At the r2SCAN+rVV10 level, Mn(EtCp)2 adsorbed on α-cristobalite SiO2(101) with 4.9 single silanols per nm² (coverage 0.61 per nm², intact) (remark: this method missed its lab check) shows an energy of adsorption, negative when adsorption is favorable of -1.02 eV.

According to optB88-vdW//rev-vdW-DF2, AlClF(ads) → AlCl(ads) + F(ads) on CoAl(110) with mixed Al/Co termination (remark: this method puts whole depositions too far uphill) has an energy change of the surface reaction, each species adsorbed on its own of 0.52 eV.

According to PBEsol ΔSCF on r2SCAN+rVV10 geometries, an In atom (bonded to 3 C, and to O of the surface) of intact adsorbed InMe3 on hydroxylated α-Al2O3(0001), with 15.3 bridging OH per nm² (coverage 0.73 per nm²) (remark: its lab check passed, but had no case like this; its calibration, in a metal, may not carry over) has an E_B(In 3d5/2) (adsorbate-free surface E_vac = 0, calibrated to one experimental line) of 448.44 eV.

At the transition-state theory on optB88-vdW//r2SCAN+rVV10 level, the reaction Hf(NEtMe)4 → Hf(NEtMe)3* + NEtMe* (Hf(NEtMe)4 = tetrakis(ethylmethylamido)hafnium) at a full inhibitor layer of trimethoxy(propyl)silane (bound by Si(nPr)(OMe)3 → SiC6H15O3* + ½ H2; 1.9 per nm²) on bare (0001) face of ruthenium (1.57 nm² cell, gas at 10 Pa) (remark: not checked against measurements; the inhibitors move aside, over an unknown barrier; with estimated vibrations) shows a log k (base 10, k in s⁻¹) for the surface reaction from the adsorbed state at 250 °C of -15.6.

According to transition-state theory on optB88-vdW//r2SCAN+rVV10, the reaction O-H* + MoO2(acac)2 → O-MoO(OH)(acac)2* (MoO2(acac)2 = bis(acetylacetonato)dioxomolybdenum) on amorphous MoO3 with 4.1 OH per nm² (a model of molybdenum's native oxide) (1.46 nm² cell, gas at 10 Pa) (remark: r2SCAN+rVV10 missed its lab check on sticking probabilities; an upper limit; from a constrained structure, not a true saddle; one patch of a glass that a learned potential made; with estimated vibrations) has a log k (base 10, k in s⁻¹) for the surface reaction from the adsorbed state at 250 °C of 3.8.

At the r2SCAN+rVV10//rev-vdW-DF2 level, the reaction Mo(N(CH3)2)4* → Mo(CH3NCH2)(N(CH3)2)3* + H* on Mo(110) precovered with 24.0 B per nm² (1.75 nm² cell) (remark: the same calculation in rev-vdW-DF2 missed its lab check on clean surfaces' barriers; the search may have missed a lower arrangement of the layer; the clean surface's value is doubtful; the clean surface's cell may differ in width) shows a change in apparent activation energy relative to the clean surface, both measured from the gas phase of 0.48 eV.

According to r2SCAN+rVV10, wurtzite Zn0.67Mg0.33O with aluminum substituted on 8.33% of cation sites and a compensating cation-vacancy concentration of 4.17% of cation sites (stress-free, one quasi-random Zn26Mg16Al4O48 cell) has a mass per unit volume of 4.471 g/cc, an ω_eff,⊥ of the polar phonons (⊥ c) of 443 cm^-1 and an effective polar phonon frequency along the c axis of 384 cm^-1.

At the LAK on r2SCAN geometries level, an O atom (bonded to 1 Ga and 2 Zn at 1.79 to 1.97 Å) in amorphous gallium zinc oxide with an atomic Ga:Zn ratio of 1:5 (defect-free, quenched sample 2) (remark: such values missed their lab check; a learned potential made the glass) shows a C_Q(¹⁷O) of 3.71 MHz.

According to r2SCAN+rVV10, an N-Ga3 dangling bond near the polar Al0.25Ga0.75N/Si3N4 interfaces (0.9 Å into the Al0.25Ga0.75N from interface 2, the N face, (000-1), of Al0.25Ga0.75N against Si3N4, total charge 0, reaction: N• + H2 → N-H + H) (remark: one path at one site in one model; the released atom ends up bonded, not free; the start is hardly a minimum; not checked against measurements) has an IS energy referenced to the separated reactants, neutral dangling bond and gas-phase H2 of 0.67 eV.

According to PBEsol ΔSCF on HSE06 geometries, an N atom (bonded to 1 Al at 1.90 Å and 3 Ga at 1.96 Å; 1.0 Å into the Al0.25Ga0.75N from the interface at the Ga face (0001) of GaN) in a stack of Al0.25Ga0.75N/GaN(0001) with the Al0.25Ga0.75N coherently strained to the substrate (remark: atoms' shifts narrowly missed their lab check; one small model of the interface; the alloy is an ordered stand-in; includes this model's interface dipole) has a N 1s binding energy shift relative to the average inside the GaN layer of -0.01 eV, an initial-state N 1s binding-energy shift with respect to the average line position in the GaN interior of -0.13 eV and a screening contribution to the N 1s binding energy shift relative to the average in the GaN interior of 0.12 eV.

At the optB88-vdW//rev-vdW-DF2 level, CCHCHCHO* + O* → CCHCHCO* + OH* on W(110) (remark: not checked against measurements) shows an energy change of the surface reaction, each species adsorbed on its own of 0.67 eV.

According to LC-ωPBE, Ge dangling bond with two Ge and one O back bonds near the Ge(001)/Al2O3 interface (0.9 Å into the Ge from interface 1, the upper (001) face of Ge against Al2O3, total charge 0, reaction: Ge• + H2 → Ge-H + H) (remark: one path at one site in one model; the released atom ends up bonded, not free; not checked against measurements) has an activation energy of the forward reaction of 1.07 eV.

According to r2SCAN-D4//ωB97X-D3(BJ), gas-phase negative ion formation via e⁻ + RuO2Br2 → RuO2Br⁻ + Br (remark: not checked against measurements) has a thermochemical reaction threshold ΔE(0 K) of -0.88 eV.

At the r²SCAN level, an O atom (bonded to 3 In and 1 Zn; 3.19 Å from the defect) at an O vacancy holding one H (charge +1; as H on metal; the missing O was bonded to 3 In and 1 Zn; nearest metals Zn at 1.6 Å, In at 2.1 Å, In at 2.6 Å, Zn at 3.0 Å and In at 3.0 Å) in amorphous In-Ga-Zn oxide (In:Ga:Zn = 5:1:3) (remark: not checked against measurements; a learned potential made the glass; without the cell's charged background, about 0.2 eV higher per unit of positive charge; with the core hole its sign may differ) shows an initial-state O 1s binding energy relative to the average for oxygen in the defect-free film of 0.33 eV and a ΔE_B(O 1s, initial state) with respect to the same site in the defect-free cell of -0.01 eV.

At the ωB97M(2)//PBE0-D3(BJ) level, the gas-phase reaction GaH2(NHMe) → GaH2 + NHMe (remark: not checked against measurements) shows a DH_298 (bond dissociation enthalpy) of 370.9 kJ mol⁻¹.

At the rev-vdW-DF2 level, 1L H-MoSTe (S-Mo-Te, S side down) on 1L WSe2 in the AbA CaC configuration (sites lettered from the bottom, anions in capitals, strained to a common lattice) (remark: not checked against measurements) shows an electrostatic potential of the top vacuum region relative to the bottom one of 1400.1 mV, an ω_shear (rigid layers) of 15.6 cm^-1 and an interlayer breathing frequency ω_LB in the rigid-layer model of 28.5 cm^-1.